With r²SCANh, we obtain for orthorhombic Ti4BaO9 [Pmmn, orthorhombic] a calculated E_gap of 4.2 eV. Measurements on it find a band gap of 3.7 eV.
With r²SCAN, we obtain for a (061)-oriented surface of orthorhombic Cr2SiB2 [Cmmm, orthorhombic] (no spin) a WF of 4.7 eV.
With r²SCAN, we obtain for rhombohedral IrNd6O12 [R-3, rhombohedral] (remark: 4f moments left out) a magnetic moment of 0.0 μB per atom.
With r²SCAN+U, we obtain for ZnNiO2 [R-3m] a bulk modulus of 202 GPa.